Calculated properties

Calculations on a (111)-oriented surface of L12 Co3V (8.0 Å film) with PET-OMat-S (machine-learned potential) yield a surface energy of 2.5 J/m². Calculations on the (11-20) surface of C40 NbSi2 in P6422 (8.7 Å film) with PBEsol yield a work function of 4.2 eV. In experiments on NbSi2 (P6222), the work function is 4.2 eV. With LDA, we obtain for Co4IrNb in F-43m a density of states within about 0.4 eV of the Fermi level of 1.498 states/eV per atom, a spin polarisation near the Fermi level of -42.70 % and a largest spin moment on one atom of 1.194 μB. With PBEsol, we obtain for a (001)-oriented surface of Pd2Pt4V in C2/m (12.2 Å film) a work function of 5.3 eV. With r²SCAN+rVV10, we obtain for PtCo2Rh in I-4m2 a net magnetic moment of 1.3 μB per atom. Calculations on a two-dimensional (2D) nanosheet of GaInSTe in R3m (2 layers) with HSE06+D3 (remark: doubtful) yield an ionization potential of 6.4 eV. With MS-PBEl, we obtain for a (001) film of Ti2Co (about 10 Å thick ({100} on the underlying cubic axes), with V for the outermost Ti) a density of states within about 0.2 eV of the Fermi level of 0.957 states/eV per atom, a spin polarisation near the Fermi level of 53.50 % and a largest spin moment on one atom of 1.599 μB. With PBEsol, we obtain for TiAgLiCs2Te4 in P2 a lattice constant a of 6.400 Å, a lattice constant b of 6.618 Å, a lattice constant c of 8.087 Å, a density of 4.956 g/cm³, a mean distance to the nearest neighbour of 2.910 Å and a mean distance from Li to its 4 nearest neighbours of 2.757 Å. Calculations on Ni2SrSi2 in I4/mmm with PBEsol yield a formation energy of -0.6 eV per atom. With PBEsol, we obtain for Pb substituting for Ga in Ba3Ga2Ge2 in Immm (1 in 10) a density of states within about 0.4 eV of the Fermi level of 0.465 states/eV per atom. With PBEsol, we obtain for Ti2Co3Ge in P63/mmc a lowest optical phonon at the zone centre (negative if imaginary) of 57.35 cm⁻¹. With N12-SX, we obtain for the (11-20) surface of MgCd2Se3 in P-3m1 (7.9 Å film) a calculated band gap of 1.2 eV. Calculations on a (11-20)-oriented surface of Ni2IrLa in R3m (6.3 Å film) with LDA (remark: doubtful: it includes the strain energy of another functional's geometry) yield a surface energy of 1.9 J/m². With r²SCAN+D3(BJ)-ATM, we obtain for RuAl5 in I4/mcm a density of states within about 0.4 eV of the Fermi level of 0.419 states/eV per atom. Calculations on a thin (100)-oriented layer of Sn4CoMn (about 10 Å thick, with Al for the outermost Sn) with r2SCAN yield a net magnetic moment of 0.8 μB per atom. Calculations on ScYRb2S4 in P-3m1 with PET-OMat-S (machine-learned potential) yield a volume of 26 Å³ per atom.